Compound	Symmetry	Case	Theory	Remark	Result
hexagonal VNiBi	P63/mmc, no. 194	-	LDA	not the ground state; doubtful: it includes the strain energy of another functional's geometry	formation enthalpy 0.33 eV atom⁻¹
orthorhombic AgC4N3	Ima2, no. 46	at 2 gigapascals	r²SCAN+D3(BJ)	doubtful	hole conductivity effective mass (directional harmonic mean) 1.589 mₑ
LaNi2GeSb	P4/nmm	-	PET-OMat-S (machine-learned potential)	without LO-TO splitting	ω_max(Γ) 237 cm-1
rhombohedral MnAlBSnO6	R3, no. 146	-	r²SCAN	doubtful: it includes the strain energy of another functional's geometry	formation enthalpy -2.30 eV atom⁻¹
orthorhombic LaPd4Si	Cmmm, no. 65	-	RPA@r²SCAN	doubtful: it includes the strain energy of another functional's geometry	formation enthalpy -0.78 eV atom⁻¹
cubic CO2	Fm-3m, no. 225	at 4 gigapascals	HSE	-	computed energy gap 0.00 eV
ScWN3	R3c	-	GGA-PBEsol	-	conduction-band effective mass 0.56 mₑ
trigonal Cd5SnS5Se	P3m1, no. 156	fixed Pb5SnS5Se cell	HSE12	-	computed energy gap 1.12 eV